Calculations on a surface Hf atom (bonded to 4 F and 4 O; 2.2 Å below the adsorbate-free surface's top heavy atom) beside reacted AlHMe2 (split into CH3Al (on F) and CH4 (with no bond to the surface)) on F-terminated m-HfO2(-111) (18.3 F nm⁻²) (coverage 0.76 per nm²) with r2SCAN on r2SCAN+rVV10 geometries (remark: the surface is metastable, as it has a lower form; other products may be lower) yield a Bader charge of Hf (ground state) of 2.74 e.